First-principles data

When monoclinic Ge3SnSi4 in Cm is calculated with DFT-PBEsol, the energy of mixing from Ge3Si5 and Ge3Sn5 in the I-42m structure is 26.91 meV/atom. When tetragonal Ge3Sn4Si in I-42m is calculated with GFN1-xTB (tight binding), the energy of mixing from Ge3Si5 and Ge3Sn5 in the I-42m structure is 41.11 meV/atom.